DFT results

Crystal, Theory, Remark, Mass density [g/cm3], Young's modulus E [GPa], Average cation coordination number, Mean nearest-neighbour bond distance [angstrom], Formation energy per atom (E_form) [eV/atom]
"SiCaON glass (38.4 at.% Si, 3.3 at.% Ca, 14.6 at.% O and 43.7 at.% N)", r2SCAN+rVV10, a learned potential made the glass, 2.924, 198, 4.17, 1.810, -1.53